## Cu₂MgTiS₂Se₂ in Fmm2
r2SCAN results
remark: without LO-TO splitting
top zone-centre optical mode: 404 cm^-1

## LaCu2BiO2Te2 in P4mm
r2SCAN results
remark: without LO-TO splitting
top zone-centre optical mode: 396 cm^-1

## Na₃TeO₃F₃ in R3
r2SCAN results
remark: without LO-TO splitting
top zone-centre optical mode: 789 cm^-1

## HfWTi₂Si₄ (hafnium tungsten titanium silicide) in Pm
PET-OMat-S (machine-learned potential) results
remark: without LO-TO splitting
top zone-centre optical mode: 444 cm^-1